First-principles data

r²SCAN run on ordered BaZr₀.₅Hf₀.₂₅Ti₀.₂₅O₃ (space group I4mm, no. 107) finished: lattice constant a = 8.284 Å, lattice constant c = 8.298 Å
PBE run on (112̄0)-oriented RhCo surface (space group P6̄m2, no. 187), 6.6 Å slab finished: γ_surf = 2.26 J/m2
PBE0 run on SnPb2Mg3Se6 (space group C2/m) finished: calculated band gap E_g = 1.81 eV
RPBE run on (010)-oriented Ga₃P₂As surface (space group Imm2, no. 44), 17.8 Å slab finished: electron affinity χ = 3.96 eV